Calculated properties

PrHIBr (space group P-3m1) was studied in r²SCAN+rVV10, where its NN Pr–H separation equals 2.36 Å, its NN Pr–Br separation equals 3.04 Å and its NN H–I separation equals 3.21 Å. C15H18N4 (space group P-1) was studied in r²SCAN+rVV10, where its NN C–H separation equals 1.08 Å, its NN C–N separation equals 1.33 Å and its C–C nearest-neighbor distance equals 1.36 Å. MnRh2 (space group Pnma) was studied in DFT-r2SCAN, where its NN Mn–Rh separation equals 2.62 Å. Within r²SCAN+U+rVV10, CsMn2InCl6 (space group C2/c) is found to have a NN Mn–Cl separation of 2.32 Å, a NN In–Cl separation of 2.98 Å and a NN Cs–Cl separation of 3.46 Å. Sr2Pd3Sn4Bi (space group P-4m2) was studied in DFT-r2SCAN, where its NN Pd–Sn separation equals 2.61 Å, its NN Sn–Bi separation equals 2.95 Å and its NN Sr–Sn separation equals 3.52 Å. ScGa (space group Pm-3m) was studied in DFT-r2SCAN, where its NN Sc–Ga separation equals 2.89 Å. Ba5SnI4 (space group I4/m) was studied in r²SCAN+rVV10, where its NN Ba–Sn separation equals 3.36 Å and its NN Ba–I separation equals 3.51 Å. Within DFT-r2SCAN, Sr2InZrS5 (space group Cmc21) is found to have a NN In–S separation of 2.40 Å, a NN Zr–S separation of 2.61 Å and a NN Sr–S separation of 2.94 Å.